First-principles data

| crystal | space group | case | method | remark | result | observed |
|---|---|---|---|---|---|---|
| Fe2MnAl | I4/mmm | (001) facet | r²SCAN | - | specific surface energy 2.26 J/m2 | - |
| CeThZr4N8 | Amm2 | (011) facet | r²SCAN | - | specific surface energy 1.64 J/m2 | - |
| CaBi2Se4 | R-3m | - | G0W0 with spin-orbit coupling | - | calculated energy band gap 0.77 eV | - |
| SrHf6N4S4 | P2/m | - | r²SCAN | - | modulus of rigidity (G) 71 GPa; tensile modulus 179 GPa | - |
| Ti4Al2Bi | Fmmm | - | r²SCAN | - | magnetic moment per atom 0.55 μB/atom | - |
| Na2Ge2Se5 | Cmcm | (110) facet | r2SCAN+rVV10 | - | ionization potential 5.35 eV | - |
| Mo6Cd7C4O4 | P-3m1 | - | r²SCAN | - | ρ 8.01 g/cm3; formation energy ΔEcp relative to the most competing phases 11 meV atom⁻¹; cohesion energy 4.61 eV atom⁻¹; electronic DOS g(EF) 0.15 per eV per atom | - |
| Na2PdPtIn | P3m1 | - | r2SCAN+rVV10 | - | modulus of rigidity (G) 19 GPa; tensile modulus 52 GPa | - |
| MgPt2Al2 | P-3m1 | - | r²SCAN | - | modulus of rigidity (G) 61 GPa; tensile modulus 159 GPa | - |
| AgAu2Sc3O6 | C2/m | (13-1) facet | r²SCAN | - | specific surface energy 0.83 J/m2 | - |
| CdGeO3 ilmenite | - | - | HSE06 | - | magnetic moment per atom 0.00 μB/atom | - |
| Nb2OsB2 | P4/mnc | - | r²SCAN | - | ρ 11.06 g/cm3; formation energy ΔEcp relative to the most competing phases 24 meV atom⁻¹; cohesion energy 7.34 eV atom⁻¹; electronic DOS g(EF) 0.45 per eV per atom | - |
| Cu3Ge4O10(OH)2 | P-1 | - | r2SCAN+U+rVV10 | - | calculated minimum direct energy gap 2.19 eV | - |
| La2GeSi | P21/m | - | r²SCAN | - | volume per atom 26.5 Å^3/atom | - |
| K2AlF5 | P4/mmm | - | r²SCAN | - | ρ 2.59 g/cm3; formation energy ΔEcp relative to the most competing phases 10 meV atom⁻¹; cohesion energy 4.73 eV atom⁻¹ | K2AlF5 (K2AlF5-3, orthorhombic Pbcn): density 2.97 g/cm³ (single crystal, 293 K, X-ray density, single-crystal X-ray diffraction) |
| FePd2 | P-3m1 | (0001) facet, slab: large | RPBE | - | O adsorption energy (RPBE) 2.17 eV | - |
| Ir8ZnAl7 | Pm-3m | hydrogen at an interstitial site | r²SCAN | - | binding energy of a single interstitial H atom -1.47 eV; effective volume of one added hydrogen atom 4.7 Å^3; change in total magnetic moment of the cell on adding one H atom 0.00 Bohr magnetons | - |
| Ba3Mg4Ag2 | I4/mcm | - | r2SCAN+rVV10 | - | enthalpy of formation 0.04 eV atom⁻¹ | - |
| RbYU2O8 | R-3m | - | r²SCAN | - | modulus of rigidity (G) 50 GPa; tensile modulus 132 GPa | - |
| Na3Sr2SbO6 | Fddd | - | r²SCAN | - | magnetic moment per atom 0.00 μB/atom | - |
| Sc3SbSe2 | C2/c | - | r²SCAN | - | enthalpy of formation -1.57 eV atom⁻¹ | - |
| Sm3Fe4Ge13 | P42/mmc | - | r²SCAN | 4f moments left out | magnetic moment per atom 0.00 μB/atom | - |
| BaSn2O5 | P-1 | - | HSE06 | - | magnetic moment per atom 0.00 μB/atom | - |
| Zr3Ta2C2N2 | P-3m1 | dilute Cu solute | r²SCAN | - | dissolution energy of copper 2.13 eV; ΔH_sol(Cu) at saturation 2.13 eV; lattice volume change per dissolved copper atom -1.6 Å^3; heat of solution at saturation minus that from the element 0.00 eV | - |